DFT results

crystal & symmetry & case & theory & remark & result \\
\hline
gaseous RuO3F & - & name: fluorotrioxoruthenium & binary-encounter-Bethe (BEB) theory on Hartree-Fock orbitals with an ωB97M-V threshold & not checked against measurements; its ionization threshold is unsure; Hartree-Fock's electronic state may differ from DFT's & 100 eV total electron ionisation (EI) cross-section 7.92 Å²; 200 eV total electron ionisation (EI) cross-section 7.27 Å²; 500 eV total electron ionisation (EI) cross-section 4.79 Å²; 1000 eV total electron ionisation (EI) cross-section 3.05 Å² \\
hydroxylated monoclinic ZrO2 (-111) surface with a bridging OH density of 4.5 nm⁻² & - & reaction O-H* + Hf(NMe2)4 → O-Hf(NMe2)3* + HNMe2 (Hf(NMe2)4 = tetrakis(dimethylamido)hafnium) at a full inhibitor layer of acetylacetone (enol) (bound by Hacac + OH* → C5H7O2* + H2O; 3.0 per nm²), in-plane cell area 1.33 nm² & r2SCAN+rVV10 & an unconfirmed saddle & atoms-in-molecules (AIM) charge of the reacting O atom at the transition state -1.27 e; atoms-in-molecules (AIM) charge of the reacting H atom at the transition state 0.46 e; atoms-in-molecules (AIM) charge of the reacting Hf atom at the transition state 2.44 e; atoms-in-molecules (AIM) charge of the reacting N atom at the transition state -1.22 e \\
amorphous In-Ga-Zn oxide (In:Ga:Zn = 1:3:6) & - & O vacancy (charge +1; the missing O was bonded to 1 Ga and 3 Zn; nearest metals Zn at 1.8 Å, Ga at 1.8 Å, Zn at 2.4 Å, Zn at 2.7 Å and Zn at 3.3 Å) & LAK on r2SCAN geometries & not checked against measurements; a learned potential made the glass; this form is never the stable one in HSE06 & standard deviation of the complete electron paramagnetic resonance line shape from hyperfine coupling to indium, gallium and hydrogen nuclei 58.4 mT; rms width of the whole ESR spectrum from In, Ga and H hyperfine coupling with the dominant nucleus omitted 2.5 mT; spin participation ratio (as a fraction of a cell of about 150 atoms) 0.052 \\
bixbyite In2O3 & - & S on the O site (S_O), defect conc. 1E20/cm³, charge 0 & PBEsol (partly with r2SCAN force constants) + T-matrix and Boltzmann transport & the same calculation in r2SCAN missed its lab check & κL at 200 K 18.6 W/m·K; κL at 400 K 8.52 W/m·K; κL at 600 K 5.79 W/m·K \\
orthorhombic Pca2_1 HfO2 doped with Sn on 3.12% of the cation sites, with uncompensated vacancies on 3.12% of the O sites & - & zero external stress, random alloy modelled by one Hf31SnO62 SQS & HSE & not checked against measurements & calculated bandgap (counting any defect levels) 2.5 eV \\
polar orthorhombic (Pca21) Hf0.5Zr0.5O2 with Ti on 6.25% of the cation sites & - & (001) film at -3% biaxial strain, one quasi-random Hf15Zr15Ti2O64 cell, single domain, axis 1 the long one and 3 along the polarization as counted from fluorite & LDA & not checked against measurements; functionals disagree widely & piezoelectric strain coefficient d33,f of a clamped thin film, normal to the film plane -1.41 pm/V \\
clean (0001) face of Al2O3 in the alpha phase & - & O atom (bonded to C, and to Al of the surface) of intact adsorbed CF3COOH, adsorption density 0.73 nm⁻² & r2SCAN+rVV10 & at best metastable, as a reacted form is lower; a bond of the surface opens & O–C bond length 1.35 Å; O–Al bond length to the surface 1.77 Å; Δz above the uppermost heavy atom of the adsorbate-free surface 2.1 Å \\
amorphous In-Ga-Zn-O (In:Ga:Zn = 5:1:6) & - & interstitial H (charge 0; as H on metal; nearest metals Zn at 1.7 Å, In at 2.5 Å, Zn at 3.1 Å, In at 3.1 Å and In at 3.3 Å) & r²SCAN & not checked against measurements; a learned potential made the glass; the structure isn't a minimum in HSE06; this form is never the stable one in HSE06 & standard deviation of the complete electron paramagnetic resonance line shape from hyperfine coupling to indium, gallium and hydrogen nuclei 19.0 mT; rms width of the whole ESR spectrum from In, Ga and H hyperfine coupling with the dominant nucleus omitted 12.3 mT; spin participation ratio (as a fraction of a cell of about 160 atoms) 0.032 \\
B3Ru7 & #186 & crystal structure from r2SCAN & r2SCAN + Boltzmann transport with a constant mean free path & this method missed its lab check & nH(295 K) from the magnitude of the mean Hall coefficient 2.73 ×10²² cm⁻³; Hall mobility per nm of mean free path at 295 K 1.54 cm²/Vs \\
N2O-based thermal ALD of ruthenium from [Ru(acac)2(CO)2] on Ru(0001) & - & doses: 10 Pa for 2 s then 100 Pa for 10 s, with 5 s purges, acac: acetylacetonate & a mean-field microkinetic model on rev-vdW-DF2 (worse than guessing on published processes) & this model missed its lab check; the model has no sink for the precursor's carbon, so any that stays limits growth; rests on which adsorbates are assumed to crowd each other; the precursor may go on decomposing, so the real window may end far lower; the film may be impure & T_min of the ALD window (scan range 50–400 °C) 300 °C \\
splitting of SiH3SiHSiH3* into SiH3SiH* and SiH3* on the tetragonal MoSi2(112) surface with silicon as the outermost layer & - & - & harmonic transition-state theory on optB88-vdW//rev-vdW-DF2 & the same calculation in rev-vdW-DF2 missed its lab check on barriers; the saddle is mainly another motion than the bond's breaking & log₁₀ of the forward rate constant kf (s⁻¹) at 200 °C 5.5; log₁₀ of the forward rate constant kf (s⁻¹) at 300 °C 6.6; log₁₀ of the forward rate constant kf (s⁻¹) at 400 °C 7.5; lg(k_rev/s⁻¹) at 300 °C, site-normalised, unit coverages 3.1 \\
bare (100) face of TiN & - & tricarbonyl(trimethylenemethane)ruthenium adsorbed on a full inhibitor layer of CF3COOH (bound by CF3COOH → C2O2F3* + ½ H2; 5.6 per nm²), less one molecule per cell,, 1.78 nm² supercell, gas pressure 10 Pa & transition-state theory on r2SCAN+rVV10 & not checked against measurements; its electronic state is in doubt; with estimated vibrations & common logarithm of the fraction of sites occupied by the intact molecule at equilibrium at 250 °C, disregarding reactions -7.8 \\
amorphous In-Ga-Zn-O (In:Ga:Zn = 2:1:2) & - & In atom (bonded to 5 O at 2.04 to 2.37 Å), quenched, defect-free, sample ID 4 & r²SCAN & such values missed their lab check, which had only other elements; a learned potential made the glass & indium-115 quadrupolar coupling C_Q -126 MHz; quadrupolar asymmetry parameter ηQ 0.30 \\
amorphous indium zinc oxide with an atomic In:Zn ratio of 5:1 & - & O atom (bonded to 4 In; 3.84 Å from the defect) at an O vacancy (charge 0; the missing O was bonded to 4 In; nearest metals In at 2.1 Å, In at 2.2 Å, In at 2.6 Å, In at 2.7 Å and Zn at 3.3 Å) & LAK on r2SCAN geometries & such values missed their lab check; a learned potential made the glass; the structure isn't a minimum in HSE06 & ¹⁷O QCC (C_Q) -2.58 MHz \\
orthorhombic Pca2_1 HfO2 with La and Ti on 12.5% and 6.25% of the cation sites and compensating V_O on 3.12% of the O sites & - & fully relaxed (zero stress), one Hf26La4Ti2O62 SQS realization, single ferroelectric domain, Voigt axes 1 ∥ long lattice vector and 3 ∥ P counted from fluorite & GGA-PBEsol & not checked against measurements; the polar phase is strongly distorted; uncertain, as one strain is very soft & piezoelectric charge coefficient (d31) -4.4 pm/V; piezoelectric charge coefficient (d32) 1.6 pm/V; piezoelectric charge coefficient (d15) -16.7 pm/V; piezoelectric charge coefficient (d24) 2.8 pm/V \\
zinc-blende BP & F-43m & Co on B's site & G₀W₀@r2SCAN + r2SCAN relaxation energies & less sure for a partly filled d or f shell; not converged with the cell's size; not checked against measurements & ε(+1/0) − Ev 0.85 eV; acceptor ionization energy (0/-1) 1.42 eV \\